CrB-type YGe (Cmcm), (111) surface
functional: r2SCAN
remark: on (111), next to Ge and Y
activation barrier Ea for dissociative adsorption of H₂(g) calculated with the r2SCAN functional: 0.217 eV
r2SCAN H₂* dissociation barrier: 0.44 eV
r2SCAN transition-state energy for H₂ dissociation: 0.22 eV
dissociative chemisorption energy of H₂ with fragments on neighbouring sites at the r²SCAN level: -0.26 eV